AuAg (Pm) (+2.25% shear strain between [010] and [001]) was studied in LDA (VWN), where its density of states within about 0.2 eV of the Fermi level equals 0.258 states/eV per atom.
Within PBE, ScNbVMo (Pm) (+1.5% uniaxial strain along [100]) is found to have a lattice constant a of 2.869 Å, a lattice constant b of 4.414 Å, a lattice constant c of 5.505 Å, a density of 6.900 g/cm³, a mean distance to the nearest neighbour of 2.699 Å and a shortest distance from Sc to its first shell of neighbours of 2.781 Å.